Calculated properties

crystal & space group & case & method & remark & theoretical band gap [eV] \\
\hline
beta-NaS & P6$_{3}$/mmc & -0.5% [0001] uniaxial strain & HSE06 hybrid DFT & - & 2.39 \\
WMoSe3Te & P3m1 & -2.25% uniaxial strain along [11-20] & PBE0 & - & 1.93 \\
pyrochlore AgTaO$_{3}$ & Fd$\bar{3}$m & (110) plane strained biaxially by -2.4% & r2SCAN meta-GGA & - & 1.34 \\
trigonal MgCd$_{2}$ZnS$_{4}$ & P3m1 & - & DFT (PBEsol) & - & 1.47 \\
Hf2Se3Te & P3m1 & - & r2SCAN+D3(BJ) & doubtful: the gap is so narrow that the bands may be crossed or inverted & 0.09 \\
trigonal YScGaN$_{3}$ & P3m1 & (0001) plane strained biaxially by +1.5% & GLLB-SC & - & 2.44 \\
LiMgAs & Pnma & - & HSE06@PBE & - & 1.98 \\
monoclinic Ti$_{3}$NiSi$_{4}$ & Pm & ε = +1.5% along [001], all other strain components zero & DFT-LDA & - & 0.00 \\
rhombohedral InGa$_{3}$P$_{4}$ & R3m & - & GW (G0W0@PBE) & - & 1.68 \\
NiSe & P42/mmc & +3% uniaxial strain along [001] & r2SCAN meta-GGA & - & 0.00 \\
Mg3SSe2 & I-4m2 & - & HSE06@PBE & - & 3.61 \\
Al4TeSe2S & P3m1 & on the lattice of Ga4TeSe2S & PBE+D3(BJ) & - & 0.79 \\